Simulation summary

crystal & system & method & remark & adsorption energy before reaction (negative if bound) [eV] & reaction energy (from the separated reactants to the separated products) [eV] & reaction energy (from the separated reactants to the separated products, at the best site found) [eV] & reaction energy (from the separated reactants to the adsorbed products, before desorption) [eV] & desorption energy of the gaseous product [eV] \\
\hline
OH-terminated α-cristobalite SiO$_{2}$(101) with 4.9 OH nm⁻² as single silanols & reaction O-TaCl2(OH)2* + H2O → O-TaCl(OH)3* + HCl (co-reactant's ligand exchange; following O-H* + TaCl5 → O-TaCl4* + HCl and then O-TaCl4* + H2O → O-TaCl3(OH)* + HCl and then O-TaCl3(OH)* + H2O → O-TaCl2(OH)2* + HCl; the grafted Ta is bonded to one O and one OH of the surface), computational cell spanning 1.63 nm^2 & HSE06-D3(BJ)//r2SCAN+rVV10 & not checked against measurements & -0.81 & 0.56 & 0.17 & 0.00 & 0.56 \\